a C vacancy with added 4 H near the interface of nitrided SiO2 on the polar faces of 4H-SiC (3.8 Å into the 4H-SiC from interface 1, the Si face, (0001), of 4H-SiC against nitrided SiO2) was studied in DFT-HSE06 (remark: one site in one model; shallow levels aren't counted), where its stable charge with the Fermi level at the VBM of 4H-SiC equals 2 e and its stable charge with the Fermi level at the CBM of 4H-SiC equals 0.00 e.